Calculated properties

With HSE06, we obtain for O_{As} in tetragonal BaGe2As2 (No. 105) (remark: further charges may be stable) a charge-state transition level (1+/1-) referenced to the VBM of 0.60 eV and a charge-state transition level (1+/1-) under the CBM of 0.10 eV.
Calculations on Si_{N} in orthorhombic Si2CN4 (No. 41) (at (0.03, 0.09, 0.06) on the 8b Wyckoff position) with HSE06 (remark: further charges may be stable) yield a charge-state transition level (3+/1+) referenced to the VBM of 1.21 eV, a charge-state transition level (3+/1+) under the CBM of 4.59 eV, a charge-state transition level (1+/0) referenced to the VBM of 2.76 eV, a charge-state transition level (1+/0) under the CBM of 3.03 eV, a charge-state transition level (0/1-) referenced to the VBM of 3.69 eV and a charge-state transition level (0/1-) under the CBM of 2.10 eV.
Calculations on a native vanadium interstitial in triclinic Ba3V2O18P4 (No. 2) with r²SCAN with HSE06 band edges (remark: further charges may be stable) yield a charge-state transition level (2+/1+) referenced to the VBM of 2.29 eV and a charge-state transition level (2+/1+) under the CBM of 0.93 eV.
With HSE06, we obtain for Mg_{B} in cubic boron nitride (No. 216) a charge-state transition level (1+/0) referenced to the VBM of 0.07 eV, a charge-state transition level (1+/0) under the CBM of 5.72 eV, a charge-state transition level (0/1-) referenced to the VBM of 0.62 eV and a charge-state transition level (0/1-) under the CBM of 5.18 eV.
With HSE06, we obtain for C on O's site in As2O5 (P41212) (site 8b at 0.02 0.76 0.67) (remark: further charges may be stable) a charge-state transition level (0/2-) referenced to the VBM of 3.12 eV and a charge-state transition level (0/2-) under the CBM of 0.57 eV.
Calculations on F_{Se} in orthorhombic Cd3SeS2 (No. 43) with r²SCAN+rVV10 with HSE06 band edges (remark: further charges may be stable) yield a charge-state transition level (1+/1-) referenced to the VBM of 1.85 eV and a charge-state transition level (1+/1-) under the CBM of 0.04 eV.
Calculations on N_{O} in tetragonal lanthanum oxytelluride (No. 139) with r²SCAN with HSE06 band edges yield a charge-state transition level (0/1-) referenced to the VBM of 0.02 eV and a charge-state transition level (0/1-) under the CBM of 2.76 eV.
Calculations on Sn_{Sb} in stibnite diantimony trisulfide (on the 4c site with fractional coordinates (0.35, 0.25, 0.97)) with r²SCAN+rVV10 with HSE06 band edges (remark: further charges may be stable) yield a charge-state transition level (1+/1-) referenced to the VBM of 0.65 eV and a charge-state transition level (1+/1-) under the CBM of 1.18 eV.
With HSE06, we obtain for As_{Ga} in cubic ordered Ga0.875Al0.125As (No. 216) (at (0, 0, 0), Wyckoff 4a) (remark: further charges may be stable) a charge-state transition level (2+/1+) referenced to the VBM of 0.52 eV, a charge-state transition level (2+/1+) under the CBM of 0.94 eV, a charge-state transition level (1+/0) referenced to the VBM of 0.92 eV and a charge-state transition level (1+/0) under the CBM of 0.54 eV.
With HSE06, we obtain for F_{O} in tetragonal zircon bismuth vanadium tetraoxide (remark: further charges may be stable) a charge-state transition level (1+/0) referenced to the VBM of 2.47 eV and a charge-state transition level (1+/0) under the CBM of 1.27 eV.
Calculations on O vacancy in Ca2SnO4 (Imma) (site 8h at 0 0.04 0.25) with DD-RSH-CAM (remark: further charges may be stable) yield a charge-state transition level (2+/1+) referenced to the VBM of 3.79 eV, a charge-state transition level (2+/1+) under the CBM of 1.68 eV, a charge-state transition level (1+/0) referenced to the VBM of 4.06 eV and a charge-state transition level (1+/0) under the CBM of 1.42 eV.
With DD-RSH-CAM, we obtain for V_{Se} in tetragonal In2GeSe (No. 122) a charge-state transition level (2+/0) referenced to the VBM of 0.39 eV and a charge-state transition level (2+/0) under the CBM of 0.15 eV.
With HSE06, we obtain for Cu_{i} in bromellite (beryllium monoxide) (remark: further charges may be stable) a charge-state transition level (0/1-) referenced to the VBM of 7.37 eV and a charge-state transition level (0/1-) under the CBM of 2.21 eV.
Calculations on V_{W} in 3R-tungsten(IV) selenide with r²SCAN+rVV10 with HSE06 band edges (remark: further charges may be stable) yield a charge-state transition level (1+/0) referenced to the VBM of 0.03 eV, a charge-state transition level (1+/0) under the CBM of 1.51 eV, a charge-state transition level (0/1-) referenced to the VBM of 0.50 eV, a charge-state transition level (0/1-) under the CBM of 1.04 eV, a charge-state transition level (1-/2-) referenced to the VBM of 0.89 eV and a charge-state transition level (1-/2-) under the CBM of 0.65 eV.
With DD-RSH-CAM, we obtain for N_{O} in double perovskite TaInSr2O6 (Wyckoff 4e, x = 0.26, y = 0.71, z = 0.04) (remark: further charges may be stable) a charge-state transition level (3+/2+) referenced to the VBM of 1.73 eV, a charge-state transition level (3+/2+) under the CBM of 5.51 eV, a charge-state transition level (2+/0) referenced to the VBM of 2.77 eV, a charge-state transition level (2+/0) under the CBM of 4.47 eV, a charge-state transition level (0/1-) referenced to the VBM of 3.06 eV and a charge-state transition level (0/1-) under the CBM of 4.18 eV.
Calculations on V_{Ag} in monoclinic silver fluorophosphate (No. 15) (at (0, 0, 0), Wyckoff 4a) with r²SCAN with HSE06 band edges (remark: further charges may be stable) yield a charge-state transition level (0/1-) referenced to the VBM of 1.27 eV and a charge-state transition level (0/1-) under the CBM of 1.40 eV.